Calculated properties

According to r2SCAN molecular dynamics, the recoil ejection of OH from the surface of initially bare amorphous HfO₂, then with 0.8 HBr per nm² added (COM kick to OH along the outward normal, E_recoil = 8.44 eV, 2 O-Hf bonds to slab, group's O at depth 1.17 Å from topmost atom, A_cell = 1.19 nm², T = 0 K, one run) (remark: a learned potential made the glass) has a restoring force on the OH group at t = 62.64 fs of 0.50 eV/Å and a restoring force on the OH group at t = 79.29 fs of 0.38 eV/Å.